The point defect Li_Co in D019 Co₃W [P6₃/mmc] (1 of 18 replaced) was studied in optPBE-vdW (remark: doubtful: it includes the strain energy of another functional's geometry), where its ΔE_sub equals 1.10 eV.
Within r²SCAN, the point defect Ga_Ta in TaSi₄C₅ [P3m1] (1 of 4 replaced) is found to have a ΔE_sub of -0.31 eV.